Computed values

With r²SCAN+rVV10, we obtain for KRbSeBr6 (I-4m2) an E_mix (ref. K₂SeBr₆ and Rb₂SeBr₆, both Fm3̄m) of 0.529 meV/atom.